Calculations on aluminum- and germanium-doped Pca2_1 ZrO2 with the two dopants on 6.25% and 3.12% of the cation sites respectively and 1.56% of the O sites vacant for charge compensation (stress-free, one quasi-random Zr29Al2GeO63 cell, single domain, axis 1 the long one and 3 along the polarization as counted from fluorite) with r2SCAN (remark: not checked against measurements; the polar phase is strongly distorted) yield a C44 of 69 GPa, a C55 of 39 GPa and a C66 of 74 GPa. With LDA, we obtain for polar orthorhombic (Pca21) HfO2 with Ce on 6.25% of the cation sites ((001) film at -1% biaxial strain, one quasi-random Hf30Ce2O64 cell, single domain, axis 1 the long one and 3 along the polarization as counted from fluorite) (remark: not checked against measurements) a C44 of 95 GPa, a C55 of 100 GPa and a C66 of 144 GPa. With r2SCAN+rVV10, we obtain for lanthanum- and aluminum-doped Pca2_1 ZrO2 with the two dopants on 6.25% and 6.25% of the cation sites respectively and 3.12% of the O sites vacant for charge compensation (stress-free, one quasi-random Zr28La2Al2O62 cell, single domain, axis 1 the long one and 3 along the polarization as counted from fluorite) (remark: not checked against measurements; the polar phase is strongly distorted) a C44 of 60 GPa, a C55 of 52 GPa and a C66 of 80 GPa. With r2SCAN+rVV10, we obtain for lanthanum- and yttrium-doped Pca2_1 ZrO2 with the two dopants on 3.12% and 3.12% of the cation sites respectively and 1.56% of the O sites vacant for charge compensation (stress-free, one quasi-random Zr30LaYO63 cell, single domain, axis 1 the long one and 3 along the polarization as counted from fluorite) (remark: not checked against measurements) a C44 of 83 GPa, a C55 of 81 GPa and a C66 of 112 GPa. Calculations on Pca2₁ ZrO2 with Y on 3.12% and Nb on 3.12% of the cation sites (stress-free, one quasi-random Zr30YNbO64 cell, single domain, axis 1 the long one and 3 along the polarization as counted from fluorite) with LDA (remark: not checked against measurements) yield a C44 of 86 GPa, a C55 of 92 GPa and a C66 of 129 GPa. Calculations on cation–anion codoped Pca2₁ HfO2 (Gd on 3.12% of cation sites, F on 1.56% of anion sites) (stress-free, one quasi-random Hf31GdO63F cell, single domain, axis 1 the long one and 3 along the polarization as counted from fluorite) with r2SCAN (remark: not checked against measurements) yield a C44 of 95 GPa, a C55 of 90 GPa and a C66 of 132 GPa. Calculations on polar orthorhombic (Pca21) HfO2 ((111) film at +2% biaxial strain, single domain, axis 1 the long one and 3 along the polarization as counted from fluorite) with r2SCAN+rVV10 (remark: not checked against measurements) yield a C44 of 92 GPa, a C55 of 79 GPa and a C66 of 124 GPa. Calculations on polar o-HfO2 with 18.8% of the cations replaced by Sm and 4.69% of the O sites left vacant as compensation (stress-free, one quasi-random Hf26Sm6O61 cell, single domain, axis 1 the long one and 3 along the polarization as counted from fluorite) with PBEsol (remark: not checked against measurements; the polar phase is strongly distorted) yield a C44 of 74 GPa, a C55 of 62 GPa and a C66 of 76 GPa. With HSE06, we obtain for aluminum- and gadolinium-doped Pca2_1 ZrO2 with the two dopants on 3.12% and 3.12% of the cation sites respectively and 1.56% of the O sites vacant for charge compensation (stress-free, one quasi-random Zr30AlGdO63 cell, single domain, axis 1 the long one and 3 along the polarization as counted from fluorite) (remark: not checked against measurements) a C44 of 79 GPa, a C55 of 62 GPa and a C66 of 103 GPa. Calculations on polar o-Hf0.5Zr0.5O2 with 3.12% of the cations replaced by Ba and 1.56% of the O sites left vacant as compensation (stress-free, one quasi-random Zr16Hf15BaO63 cell, single domain, axis 1 the long one and 3 along the polarization as counted from fluorite) with LDA (remark: not checked against measurements) yield a C44 of 88 GPa, a C55 of 90 GPa and a C66 of 122 GPa. With PBEsol, we obtain for polar orthorhombic (Pca21) Hf0.5Zr0.5O2 with In on 12.5% of the cation sites and compensating vacancies on 3.12% of the O sites (stress-free, one quasi-random Hf14Zr14In4O62 cell, single domain, axis 1 the long one and 3 along the polarization as counted from fluorite) (remark: not checked against measurements) a C44 of 66 GPa, a C55 of 52 GPa and a C66 of 88 GPa. With PBEsol, we obtain for polar o-ZrO2 with 18.8% of the cations replaced by Er and 4.69% of the O sites left vacant as compensation (stress-free, one quasi-random Zr26Er6O61 cell, single domain, axis 1 the long one and 3 along the polarization as counted from fluorite) (remark: not checked against measurements; the polar phase is strongly distorted; a more distorted form of the stress-free polar phase is lower) a C44 of 59 GPa, a C55 of 53 GPa and a C66 of 71 GPa. With PBEsol, we obtain for polar o-Hf0.5Zr0.5O2 with 3.12% of the cations replaced by Sr and 1.56% of the O sites left vacant as compensation ((111) film at -2% biaxial strain, one quasi-random Zr16Hf15SrO63 cell, single domain, axis 1 the long one and 3 along the polarization as counted from fluorite) (remark: not checked against measurements) a C44 of 85 GPa, a C55 of 87 GPa and a C66 of 120 GPa. With r2SCAN, we obtain for Pca2₁ Hf0.5Zr0.5O2 with Sc on 12.5% and Nb on 12.5% of the cation sites (stress-free, one quasi-random Hf12Zr12Sc4Nb4O64 cell, single domain, axis 1 the long one and 3 along the polarization as counted from fluorite) (remark: not checked against measurements) a C44 of 87 GPa, a C55 of 80 GPa and a C66 of 121 GPa. With r2SCAN+rVV10, we obtain for polar o-HfO2 with 6.25% of the cations replaced by In and 1.56% of the O sites left vacant as compensation ((001) film at -2% biaxial strain, one quasi-random Hf30In2O63 cell, single domain, axis 1 the long one and 3 along the polarization as counted from fluorite) (remark: not checked against measurements) a C44 of 95 GPa, a C55 of 100 GPa and a C66 of 142 GPa. Calculations on polar orthorhombic (Pca21) Hf0.5Zr0.5O2 with Ti on 12.5% of the cation sites ((111) film at 0% biaxial strain, one quasi-random Hf14Zr14Ti4O64 cell, single domain, axis 1 the long one and 3 along the polarization as counted from fluorite) with r2SCAN+rVV10 (remark: not checked against measurements) yield a C44 of 86 GPa, a C55 of 79 GPa and a C66 of 124 GPa. With HSE06, we obtain for ferroelectric orthorhombic (Pca2_1) HfO2 with 1.56% uncompensated oxygen vacancies (per O site) (stress-free, Hf32O63 cell, single domain, axis 1 the long one and 3 along the polarization as counted from fluorite) (remark: not checked against measurements) a C44 of 99 GPa, a C55 of 92 GPa and a C66 of 136 GPa. Calculations on polar o-HfO2 with 18.8% of the cations replaced by Er and 4.69% of the O sites left vacant as compensation (stress-free, one quasi-random Hf26Er6O61 cell, single domain, axis 1 the long one and 3 along the polarization as counted from fluorite) with PBEsol (remark: not checked against measurements; the polar phase is strongly distorted) yield a C44 of 69 GPa, a C55 of 54 GPa and a C66 of 79 GPa. Calculations on 12.5% Ce-substituted polar orthorhombic ZrO2 (space group Pca21), clustered dopant configuration (stress-free, Zr28Ce4O64 cell, single domain, axis 1 the long one and 3 along the polarization as counted from fluorite) with r2SCAN+rVV10 (remark: not checked against measurements) yield a C44 of 81 GPa, a C55 of 78 GPa and a C66 of 111 GPa. Calculations on polar o-Hf0.5Zr0.5O2 with 6.25% of the cations replaced by Lu and 1.56% of the O sites left vacant as compensation ((111) film at +2% biaxial strain, one quasi-random Hf15Zr15Lu2O63 cell, single domain, axis 1 the long one and 3 along the polarization as counted from fluorite) with r2SCAN+rVV10 (remark: not checked against measurements) yield a C44 of 79 GPa, a C55 of 61 GPa and a C66 of 101 GPa. Calculations on polar orthorhombic (Pca21) ZrO2 with Zn on 3.12% of the cation sites and W on 3.12% of the cation sites (stress-free, one quasi-random Zr30ZnWO64 cell, single domain, axis 1 the long one and 3 along the polarization as counted from fluorite) with r2SCAN (remark: not checked against measurements) yield a C44 of 81 GPa, a C55 of 75 GPa and a C66 of 107 GPa. With LDA, we obtain for polar o-HfO2 with 6.25% of the cations replaced by La and 1.56% of the O sites left vacant as compensation ((001) film at +3% biaxial strain, one quasi-random Hf30La2O63 cell, single domain, axis 1 the long one and 3 along the polarization as counted from fluorite) (remark: not checked against measurements) a C44 of 82 GPa, a C55 of 54 GPa and a C66 of 90 GPa. With HSE06, we obtain for lanthanum- and germanium-doped Pca2_1 ZrO2 with the two dopants on 6.25% and 3.12% of the cation sites respectively and 1.56% of the O sites vacant for charge compensation (stress-free, one quasi-random Zr29La2GeO63 cell, single domain, axis 1 the long one and 3 along the polarization as counted from fluorite) (remark: not checked against measurements; the polar phase is strongly distorted) a C44 of 52 GPa, a C55 of 50 GPa and a C66 of 75 GPa. Calculations on yttrium- and scandium-doped Pca2_1 ZrO2 with the two dopants on 3.12% and 3.12% of the cation sites respectively and 1.56% of the O sites vacant for charge compensation (stress-free, one quasi-random Zr30YScO63 cell, single domain, axis 1 the long one and 3 along the polarization as counted from fluorite) with HSE06 (remark: not checked against measurements) yield a C44 of 83 GPa, a C55 of 74 GPa and a C66 of 110 GPa.